{"compound": "N8 O6 P6 Pb3", "space_group": "P-3, No. 147", "method": "r2SCAN", "effective mass of holes in the a–b plane [m_0]": 0.91}
{"compound": "Ca1 Mn3 O6", "space_group": "P21/c, No. 14", "method": "r²SCAN+U", "c-axis hole effective mass [m_0]": 12, "hole effective mass along the b axis [m_0]": 22}
{"compound": "O12 P3 Ti2 Zn1", "space_group": "R-3c, No. 167", "method": "r²SCAN+U", "effective mass of holes in the a–b plane [m_0]": 9.9, "c-axis hole effective mass [m_0]": 3.6}
{"compound": "I2 La1 O2 U1", "space_group": "P4mm, No. 99", "method": "r²SCAN+rVV10", "effective mass of holes in the a–b plane [m_0]": 13}